Formula  System  Method  Remark  Result
the gas-phase reaction Zr(NHtBu)(NMe2)3 → Zr(NH2)(NMe2)3 + Me2C=CH2  -  CCSD(T)//PBE0-D3(BJ)  not checked against measurements  reaction enthalpy at 298 K 72.4 kJ/mol
gas-phase reaction CH3NH2 → CH3 + NH2  -  r2SCAN+rVV10//PBE0-D3(BJ)  -  reaction enthalpy at 298 K 323.4 kJ/mol
gas-phase reaction In(NEt2)3 → In(NHEt)(NEt2)2 + C2H4  -  r2SCAN-D4//PBE0-D3(BJ)  not checked against measurements  reaction enthalpy at 298 K 81.7 kJ/mol
the gas-phase reaction TaF4(NEtMe) → TaF4(NHMe) + C2H4  -  ωB97M(2)//PBE0-D3(BJ)  not checked against measurements  reaction enthalpy at 298 K 80.5 kJ/mol
gas-phase protolysis CoCp2 + HCOOH → Co(HCOO)Cp + CpH  -  PBE0-D3(BJ)//ωB97X-D3(BJ)  the same calculation in ωB97M-V missed its lab check on transition metals' reaction enthalpies  reaction enthalpy at 298 K 15.2 kJ/mol
gas-phase reaction Rh(EtCp)(CO)2 → Rh(CO)2 + EtCp  -  ωB97M(2)//PBE0-D3(BJ)  not checked against measurements; far from the other functionals  reaction enthalpy at 298 K 410.3 kJ/mol
gas-phase reaction Y(NMe2)3 + H2O → Y(NMe2)2(OH) + HNMe2  -  ωB97M(2)//PBE0-D3(BJ)  not checked against measurements  reaction enthalpy at 298 K -78.3 kJ/mol
bimolecular gas-phase exchange IrF6 + SiH2Cl2 → IrClF5 + SiH2ClF  -  PBE0-D3(BJ)//ωB97X-D3(BJ)  not checked against measurements; strong spin-orbit coupling is left out  reaction enthalpy at 298 K -77.1 kJ/mol
gas-phase reaction TaI3 → TaI2 + I  -  ωB97M-V//PBE0-D3(BJ)  not checked against measurements; a ground state's spin is unsure  reaction enthalpy at 298 K 308.4 kJ/mol
the gas-phase abstraction Ru(chd)(CO)3 + NH2 → Ru(cyclo[CH2CHCHCHCHCH])(CO)3 + NH3  chd: 1,3-cyclohexadiene  PW6B95-D3(BJ)//ωB97X-D3(BJ)  the same calculation in ωB97M-V missed its lab check on transition metals' reaction enthalpies  reaction enthalpy at 298 K -89.4 kJ/mol
the gas-phase ligand exchange MoO2Cl2 + AlH(CH3)2 → MoH(O)2Cl + Al(CH3)2Cl  -  PW6B95-D3(BJ)//ωB97X-D3(BJ)  not checked against measurements  reaction enthalpy at 298 K -42.4 kJ/mol
gas-phase reaction HfBr4 + H2O → HfBr3(OH) + HBr  -  CCSD(T)//PBE0-D3(BJ)  not checked against measurements  reaction enthalpy at 298 K 7.2 kJ/mol
gas-phase reaction Si(OCH3)3(CH2CH2CH3) + HOSiH2OSiH2OH → Si(OCH3)2(CH2CH2CH3)(OSiH2OSiH2OH) + CH3OH  second reactant: a molecular model of a pair of neighbouring silanols; surface modeled: silica  ωB97M-V//ωB97X-D3(BJ)  not checked against measurements  reaction enthalpy at 298 K -43.8 kJ/mol; Gibbs energy of reaction at 100 °C and 1 bar -28.3 kJ/mol; Gibbs energy of reaction at 200 °C and 1 bar -23.9 kJ/mol; Gibbs energy of reaction at 300 °C and 1 bar -19.4 kJ/mol; Gibbs energy of reaction at 400 °C and 1 bar -14.8 kJ/mol
gas-phase reaction Ru(chd)(CO)2 + Si(OH)(OSiH3)3 → RuH(OSi(OSiH3)3)(chd)(CO)2  second reactant: a molecular model of a lone silanol; surface modeled: silica; chd: 1,3-cyclohexadiene  ωB97M-V//ωB97X-D3(BJ)  not checked against measurements; the path may end in a higher isomer of the product  reaction enthalpy at 298 K -49.6 kJ/mol; Gibbs energy of reaction at 100 °C and 1 bar 34.9 kJ/mol; Gibbs energy of reaction at 200 °C and 1 bar 58.1 kJ/mol; Gibbs energy of reaction at 300 °C and 1 bar 81.3 kJ/mol; Gibbs energy of reaction at 400 °C and 1 bar 104.3 kJ/mol
gas-phase reaction SiH2I2 + N2H4 → SiH2INHNH2 + HI  -  r2SCAN-D4//ωB97X-D3(BJ)  -  reaction enthalpy at 298 K 10.3 kJ/mol
gas-phase reaction CH3C(O)NCH2 → CH3CO + CH2N  -  r2SCAN+rVV10//PBE0-D3(BJ)  not checked against measurements  reaction enthalpy at 298 K 290.1 kJ/mol
gas-phase reaction Rh(CH2CHCH2)(CO)2 → Rh(CO)2 + CH2CHCH2  -  rev-vdW-DF2//PBE0-D3(BJ)  not checked against measurements  reaction enthalpy at 298 K 319.0 kJ/mol
gas-phase reaction BiH2(NiPr2) → BiH3 + iPrN=CMe2  -  PBE0-D3(BJ)  not checked against measurements  reaction enthalpy at 298 K 37.0 kJ/mol; reaction entropy at 298 K and 1 bar 172 J/(mol K)
gas-phase reaction OCHCHCO → OCCHCO + H  -  PBE0-D3(BJ)  not checked against measurements  reaction enthalpy at 298 K 357.8 kJ/mol; reaction entropy at 298 K and 1 bar 121 J/(mol K)
gas-phase reaction Ru(EtCp)Me(CO)2 + H2 → Ru(EtCp)H(CO)2 + CH4  -  ωB97M(2)//PBE0-D3(BJ)  not checked against measurements  reaction enthalpy at 298 K -81.3 kJ/mol
the gas-phase silylation Mo(CH2CHCH2)Cp(CO)2 + SiH4 → Mo(SiH3)Cp(CO)2 + CH3CHCH2  -  PW6B95-D3(BJ)//ωB97X-D3(BJ)  not checked against measurements  reaction enthalpy at 298 K 38.3 kJ/mol
gas-phase reaction SiCl3(CH2CH2CH3) + SiH(OSiH3)3 → Si(OSiH3)3(SiCl2(CH2CH2CH3)) + HCl  second reactant: a molecular model of a hydride; surface modeled: silica  PW6B95-D3(BJ)//ωB97X-D3(BJ)  not checked against measurements  reaction enthalpy at 298 K 94.9 kJ/mol
gas-phase reaction Al(acac)(CH3)2 → Al(acac)(CH3) + CH3  acac: acetylacetonate  PBE0-D3(BJ)  not checked against measurements  reaction enthalpy at 298 K 320.4 kJ/mol; reaction entropy at 298 K and 1 bar 156 J/(mol K)
the gas-phase protolysis Al(CH3)3 + (CH3)3CNH2 → Al((CH3)3CNH)(CH3)2 + CH4  -  ωB97M-V//ωB97X-D3(BJ)  -  reaction enthalpy at 298 K -98.3 kJ/mol; Gibbs energy of reaction at 100 °C and 1 bar -85.4 kJ/mol; Gibbs energy of reaction at 200 °C and 1 bar -81.8 kJ/mol; Gibbs energy of reaction at 300 °C and 1 bar -78.1 kJ/mol; Gibbs energy of reaction at 400 °C and 1 bar -74.3 kJ/mol